ωB97X-D3(BJ) run on product complex of the gas-phase protolysis Rh(acac)(cod) + N2H4 → Rh(NH2NH)(cod) + Hacac, singlet; Hacac: acetylacetone (enol), acac: acetylacetonate, cod: 1,5-cyclooctadiene finished: r(H–O) for the bond made in the reaction = 1.02 Å, Mayer bond order of the H–O bond formed in the reaction = 0.84
r²SCAN+rVV10 run on initially clean m-HfO2(-111) after O → 2 Cl exchange at 1.5 O sites per nm², reaction O(surface) + Cl2(g) → 2 Cl(surface) + 1/2 O2(g), 1.31 nm² cell (remark: not checked against measurements) finished: integral reaction energy at this coverage, averaged from zero coverage = -1.77 eV
r²SCAN ΔSCF on r²SCAN+rVV10 geometries run on clean NiSi(010) (Pnma setting, b the shortest axis), surface Si atom (bonded to 4 Ni and Si, and to Si of the adsorbate; 0.1 Å above the adsorbate-free surface's top heavy atom) beside intact adsorbed SiMeCl3, coverage 0.89 per nm² (remark: its lab check passed, but had no case like this; the thin slab distorts; the surface is metastable, as it has a lower form; at best metastable, as a reacted form is lower) finished: Si 2p3/2 XPS peak position on a Fermi-referenced binding-energy scale calibrated with one measured line = 99.22 eV, Si 2p3/2 binding energy shift relative to the substrate peak = -0.35 eV, initial-state term of ΔEB(Si 2p3/2) relative to the substrate line = -0.36 eV, final-state component of the Si 2p3/2 CLS (referenced to the substrate line) = 0.01 eV
r²SCAN run on a-InGaO (In:Ga = 1:2), Ga atom (bonded to 4 O; to 5 O without the defect; 3.85 Å from the defect) at an O vacancy holding two H (charge 0; as two H on metals; the missing O was bonded to 1 In and 2 Ga; nearest metals Ga at 1.9 Å, In at 2.4 Å, In at 3.1 Å, Ga at 3.3 Å and Ga at 3.4 Å) (remark: such values missed their lab check; a learned potential made the glass; includes a lasting rearrangement of the glass) finished: C_Q(⁷¹Ga) = -23.4 MHz, EFG tensor asymmetry = 0.76